[DFT-r2SCAN] cubic strontium yttrium bismuth oxide Sr2YBiO6 (space group Fm-3m, no. 225): highest NQR transition frequency for O = 1.14 MHz